DFT results

At the DFT (LDA) level, the (001) face of tetragonal Cu4ZrS4 [No. 121] (10.7 Å slab) shows an IP of 5.93 eV.